Computed values

1. ordered AlTe0.5Se0.5 (R3m): PBE+D3 directional harmonic mean hole mass ⟨1/mh*⟩⁻¹ 0.382 m0
2. Sn2GeSiO8 (Pm), (001) biaxial strain, ε = +0.75%: revTPSS directional harmonic mean hole mass ⟨1/mh*⟩⁻¹ 1.484 m0
3. ordered CdS0.25Se0.75 (Cm): RPBE directional harmonic mean hole mass ⟨1/mh*⟩⁻¹ 0.255 m0
4. ordered W0.5Mo0.5S3 (P2_1): PBEsol directional harmonic mean hole mass ⟨1/mh*⟩⁻¹ 0.974 m0
5. AlBP2 (Pm), [001] axis strained uniaxially by +0.5%: mBJ directional harmonic mean hole mass ⟨1/mh*⟩⁻¹ 0.425 m0
6. beta-Li3PO4, uniaxial ε_[001] = +2.4%, ε⊥ = 0: rSCAN directional harmonic mean hole mass ⟨1/mh*⟩⁻¹ 3.419 m0
7. Zn2Ge2AsP3 (C2), at 6 GPa: r²SCAN directional harmonic mean hole mass ⟨1/mh*⟩⁻¹ 0.220 m0
8. Ba2LaNbO6 (C2/m): r²SCAN (remark: doubtful) directional harmonic mean hole mass ⟨1/mh*⟩⁻¹ 1.639 m0
9. La2CdSnO6 (P2_1/c), [100], [010] shear strain component = +3.6%: PBEsol (remark: doubtful) directional harmonic mean hole mass ⟨1/mh*⟩⁻¹ 1.039 m0
10. Zn2Sc3AlO8 (R-3m): PBEsol+U directional harmonic mean hole mass ⟨1/mh*⟩⁻¹ 0.953 m0
11. MnCd2S3 (I-4m2): r²SCAN+rVV10 (remark: doubtful) directional harmonic mean hole mass ⟨1/mh*⟩⁻¹ 1.681 m0
12. Pt3SSe5, 2D sheet, constrained to the Sn3SSe5 lattice: PBEsol directional harmonic mean hole mass ⟨1/mh*⟩⁻¹ 0.876 m0
13. SrAl2ZrO6 (Imm2), at 1.5 GPa: PBE (remark: doubtful) directional harmonic mean hole mass ⟨1/mh*⟩⁻¹ 1.317 m0
14. ordered MgTe0.25Se0.75 (R3m): revTPSS directional harmonic mean hole mass ⟨1/mh*⟩⁻¹ 0.517 m0
15. ordered In0.125Al0.875N (P4/mmm): PBEsol directional harmonic mean hole mass ⟨1/mh*⟩⁻¹ 0.434 m0
16. Sc2InN3 (P-3m1), at 3 GPa: PBEsol directional harmonic mean hole mass ⟨1/mh*⟩⁻¹ 0.405 m0
17. Hf3Zr3Ti2O16 (C2): PBEsol directional harmonic mean hole mass ⟨1/mh*⟩⁻¹ 3.284 m0
18. ThTi2O6 (C2/m): r²SCAN directional harmonic mean hole mass ⟨1/mh*⟩⁻¹ 1.281 m0
19. 1T-HfS2 (P-3m1), [1-100], [0001] shear strain component = +1.12%: PBE+D3(BJ) directional harmonic mean hole mass ⟨1/mh*⟩⁻¹ 0.654 m0, E_strained − E_unstrained 0.104 meV atom⁻¹, shear stress σs 0.143 GPa
20. GaB3N2P2 (Pmm2): rVV10 directional harmonic mean hole mass ⟨1/mh*⟩⁻¹ 0.423 m0
21. rutile GeO2, at 6 GPa: PBE+SOC directional harmonic mean hole mass ⟨1/mh*⟩⁻¹ 1.225 m0
22. YTaO4 (P-4m2): PBEsol directional harmonic mean hole mass ⟨1/mh*⟩⁻¹ 1.321 m0
23. Ag2ZnO2 (P2_1/c): mBJ directional harmonic mean hole mass ⟨1/mh*⟩⁻¹ 0.880 m0
24. ZnCdSSe (Pm), [010] axis strained uniaxially by -2%: GLLB-SC directional harmonic mean hole mass ⟨1/mh*⟩⁻¹ 0.332 m0